DFT results

Formula  Symmetry  Theory  Calculated smallest direct gap [eV]
InN3Sc2  P-3m1, #164  HSE06  3.343